Simulation summary

Calculations on the point defect In(Zn) in tetragonal Mg5 Zn4 (I4/mmm) (1 in every 12 substituted) with HISS yield a mean density of states in a window of roughly ±0.4 eV centred on E_F of 0.291 states/eV per atom.
With PET-MAD-S 1.6 (machine-learned potential), we obtain for KTlInF7 (Amm2) an E_form of -2.59 eV per atom.